Computed values

- trigonal Cd2HgTe3 (space group P3m1): r²SCAN single-crystal elastic constant C33 66.65 GPa, single-crystal elastic constant C44 12.07 GPa, Voigt-Reuss-Hill Poisson ratio ν_VRH 0.345, longitudinal wave velocity of the polycrystalline aggregate 3.056 km s⁻¹, polycrystalline transverse sound velocity 1.486 km s⁻¹, θD^el 151.5 K
- hexagonal IrS2Tl (space group P6_3/mmc): GGA-PBEsol single-crystal elastic constant C33 68.44 GPa, single-crystal elastic constant C44 18.78 GPa, Voigt-Reuss-Hill Poisson ratio ν_VRH 0.350, longitudinal wave velocity of the polycrystalline aggregate 3.347 km s⁻¹, polycrystalline transverse sound velocity 1.609 km s⁻¹, θD^el 199.1 K
- ScNiCuAl (space group P-3m1): GGA-PBEsol single-crystal elastic constant C33 186.8 GPa, single-crystal elastic constant C44 48.97 GPa, Voigt-Reuss-Hill Poisson ratio ν_VRH 0.297, longitudinal wave velocity of the polycrystalline aggregate 6.012 km s⁻¹, polycrystalline transverse sound velocity 3.230 km s⁻¹, θD^el 439.6 K
- TaNi2Al5 (space group I4/mmm), at 6 GPa: r²SCAN single-crystal elastic constant C33 276.4 GPa, single-crystal elastic constant C44 132.6 GPa, Voigt-Reuss-Hill Poisson ratio ν_VRH 0.248, longitudinal wave velocity of the polycrystalline aggregate 6.887 km s⁻¹, polycrystalline transverse sound velocity 3.984 km s⁻¹, θD^el 556.6 K
- rhombohedral C4Hf5N (space group R-3m): r²SCAN single-crystal elastic constant C33 506.9 GPa, single-crystal elastic constant C44 200.4 GPa, Voigt-Reuss-Hill Poisson ratio ν_VRH 0.184, longitudinal wave velocity of the polycrystalline aggregate 6.349 km s⁻¹, polycrystalline transverse sound velocity 3.951 km s⁻¹, θD^el 561.0 K
- hexagonal Co3GeHf2 (space group P6_3/mmc): GGA-PBEsol single-crystal elastic constant C33 366.5 GPa, single-crystal elastic constant C44 54.34 GPa, Voigt-Reuss-Hill Poisson ratio ν_VRH 0.307, longitudinal wave velocity of the polycrystalline aggregate 5.110 km s⁻¹, polycrystalline transverse sound velocity 2.698 km s⁻¹, θD^el 376.7 K
- rhombohedral LuMg2O6Ta (space group R3): GGA-PBEsol single-crystal elastic constant C33 240.7 GPa, single-crystal elastic constant C44 84.34 GPa, Voigt-Reuss-Hill Poisson ratio ν_VRH 0.275, longitudinal wave velocity of the polycrystalline aggregate 6.040 km s⁻¹, polycrystalline transverse sound velocity 3.366 km s⁻¹, θD^el 495.6 K
- Sc4PtPd2Zn (space group R-3m): GGA-PBEsol single-crystal elastic constant C33 182.7 GPa, single-crystal elastic constant C44 28.26 GPa, Voigt-Reuss-Hill Poisson ratio ν_VRH 0.367, longitudinal wave velocity of the polycrystalline aggregate 4.600 km s⁻¹, polycrystalline transverse sound velocity 2.107 km s⁻¹, θD^el 272.1 K
- trigonal HfNScTi (space group P-3m1): GGA-PBEsol single-crystal elastic constant C33 228.8 GPa, single-crystal elastic constant C44 38.19 GPa, Voigt-Reuss-Hill Poisson ratio ν_VRH 0.294, longitudinal wave velocity of the polycrystalline aggregate 5.226 km s⁻¹, polycrystalline transverse sound velocity 2.820 km s⁻¹, θD^el 375.1 K
- Nb2Co3Cu (space group R-3m): GGA-PBEsol single-crystal elastic constant C33 412.1 GPa, single-crystal elastic constant C44 90.83 GPa, Voigt-Reuss-Hill Poisson ratio ν_VRH 0.303, longitudinal wave velocity of the polycrystalline aggregate 6.422 km s⁻¹, polycrystalline transverse sound velocity 3.416 km s⁻¹, θD^el 489.8 K
- tetragonal Be4CdS2Se3 (space group I-4m2): r²SCAN single-crystal elastic constant C33 133.8 GPa, single-crystal elastic constant C44 46.11 GPa, Voigt-Reuss-Hill Poisson ratio ν_VRH 0.271, longitudinal wave velocity of the polycrystalline aggregate 5.736 km s⁻¹, polycrystalline transverse sound velocity 3.214 km s⁻¹, θD^el 406.2 K
- tetragonal Ba2O6SnTi (space group P4/mmm): GGA-PBEsol single-crystal elastic constant C33 302.3 GPa, single-crystal elastic constant C44 106.6 GPa, Voigt-Reuss-Hill Poisson ratio ν_VRH 0.238, longitudinal wave velocity of the polycrystalline aggregate 6.726 km s⁻¹, polycrystalline transverse sound velocity 3.942 km s⁻¹, θD^el 549.4 K
- MgSc2SiO6 (space group R-3): GGA-PBEsol single-crystal elastic constant C33 252.3 GPa, single-crystal elastic constant C44 80.48 GPa, Voigt-Reuss-Hill Poisson ratio ν_VRH 0.247, longitudinal wave velocity of the polycrystalline aggregate 8.297 km s⁻¹, polycrystalline transverse sound velocity 4.812 km s⁻¹, θD^el 741.6 K
- tetragonal FePt3Si4Y2 (space group P-4m2): HSE single-crystal elastic constant C33 250.8 GPa, single-crystal elastic constant C44 81.07 GPa, Voigt-Reuss-Hill Poisson ratio ν_VRH 0.305, longitudinal wave velocity of the polycrystalline aggregate 5.347 km s⁻¹, polycrystalline transverse sound velocity 2.829 km s⁻¹, θD^el 370.5 K
- tetragonal AuFSeSr (space group P4/nmm): LDA single-crystal elastic constant C33 78.12 GPa, single-crystal elastic constant C44 30.38 GPa, Voigt-Reuss-Hill Poisson ratio ν_VRH 0.341, longitudinal wave velocity of the polycrystalline aggregate 3.612 km s⁻¹, polycrystalline transverse sound velocity 1.774 km s⁻¹, θD^el 224.2 K
- CsZn4P2As (space group P4/mmm): LDA single-crystal elastic constant C33 69.02 GPa, single-crystal elastic constant C44 31.34 GPa, Voigt-Reuss-Hill Poisson ratio ν_VRH 0.236, longitudinal wave velocity of the polycrystalline aggregate 4.148 km s⁻¹, polycrystalline transverse sound velocity 2.438 km s⁻¹, θD^el 294.4 K
- hexagonal As2Ba2CuLi (space group P-6m2): r²SCAN single-crystal elastic constant C33 79.31 GPa, single-crystal elastic constant C44 32.50 GPa, Voigt-Reuss-Hill Poisson ratio ν_VRH 0.214, longitudinal wave velocity of the polycrystalline aggregate 4.173 km s⁻¹, polycrystalline transverse sound velocity 2.516 km s⁻¹, θD^el 278.5 K
- rhombohedral I2KTl (space group R-3m): GGA-PBEsol single-crystal elastic constant C33 19.22 GPa, single-crystal elastic constant C44 12.03 GPa, Voigt-Reuss-Hill Poisson ratio ν_VRH 0.312, longitudinal wave velocity of the polycrystalline aggregate 2.184 km s⁻¹, polycrystalline transverse sound velocity 1.141 km s⁻¹, θD^el 109.1 K
- tetragonal AuCuGe2La (space group I-4m2): HSE single-crystal elastic constant C33 166.3 GPa, single-crystal elastic constant C44 62.59 GPa, Voigt-Reuss-Hill Poisson ratio ν_VRH 0.267, longitudinal wave velocity of the polycrystalline aggregate 4.318 km s⁻¹, polycrystalline transverse sound velocity 2.435 km s⁻¹, θD^el 299.3 K
- tetragonal CaCdSr4 (space group P4/mmm): HSEsol single-crystal elastic constant C33 17.69 GPa, single-crystal elastic constant C44 12.13 GPa, Voigt-Reuss-Hill Poisson ratio ν_VRH 0.281, longitudinal wave velocity of the polycrystalline aggregate 2.918 km s⁻¹, polycrystalline transverse sound velocity 1.609 km s⁻¹, θD^el 150.2 K
- rhombohedral Ru3Sn4 (space group R-3m): GGA-PBEsol single-crystal elastic constant C33 232.8 GPa, single-crystal elastic constant C44 50.27 GPa, Voigt-Reuss-Hill Poisson ratio ν_VRH 0.347, longitudinal wave velocity of the polycrystalline aggregate 4.691 km s⁻¹, polycrystalline transverse sound velocity 2.270 km s⁻¹, θD^el 288.7 K
- tetragonal CFeMn2Zn (space group P4/mmm): GGA-PBEsol single-crystal elastic constant C33 401.6 GPa, single-crystal elastic constant C44 79.30 GPa, largest single-site spin moment (m_max) 2.236 μB, Voigt-Reuss-Hill Poisson ratio ν_VRH 0.299, longitudinal wave velocity of the polycrystalline aggregate 5.922 km s⁻¹, polycrystalline transverse sound velocity 3.173 km s⁻¹
- hexagonal AsHInRb (space group P6_3mc): HSE single-crystal elastic constant C33 36.90 GPa, single-crystal elastic constant C44 18.14 GPa, Voigt-Reuss-Hill Poisson ratio ν_VRH 0.231, longitudinal wave velocity of the polycrystalline aggregate 3.558 km s⁻¹, polycrystalline transverse sound velocity 2.103 km s⁻¹, θD^el 232.5 K
- tetragonal BiCa2Cu2Sb (space group P-4m2): LDA single-crystal elastic constant C33 133.9 GPa, single-crystal elastic constant C44 39.31 GPa, Voigt-Reuss-Hill Poisson ratio ν_VRH 0.244, longitudinal wave velocity of the polycrystalline aggregate 4.320 km s⁻¹, polycrystalline transverse sound velocity 2.513 km s⁻¹, θD^el 295.7 K